crystal & space group & method & average electron effective mass [m0] \\
\hline
Sr4ZnS5 & I4/mmm & r²SCAN & 0.38 \\